DFT results

[r2SCAN meta-GGA] cubic copper disulphide (CuS₂) [Pa-3, no. 205]: mean Bader basin volume (Cu) = 11.0 Å³, mean Bader basin volume (S) = 18.7 Å³
[r2SCAN meta-GGA] Cu3Ag2Ga8 [P2/m]: plasma frequency = 6.45 eV, rms Fermi velocity = 9.48 ×10⁵ m/s, resistivity times mean free path = 11.8 ×10⁻¹⁶ Ω m², lowest plasma frequency = 5.91 eV, highest plasma frequency = 7.12 eV, resistivity times mean free path along best axis = 9.74 ×10⁻¹⁶ Ω m²